{"compound": "bare Mo(110)", "system": "MoOCl4 adsorbed on a full inhibitor layer of acetylacetone (enol) (bound by Hacac → C5H7O2* + ½ H2; 3.3 per nm²), less one molecule per cell,, 1.54 nm² cell", "method": "r2SCAN+rVV10", "shortest Cl–Mo distance between the molecule and the surface (Cl in the molecule, Mo in the surface) [Å]": 2.53, "shortest O–Mo distance between the molecule and the surface (O in the molecule, Mo in the surface) [Å]": 2.02, "height of the precursor's Mo relative to the undisturbed layer's topmost non-H atom [Å]": -0.1, "Bader charge of the adsorbate [e]": -1.86}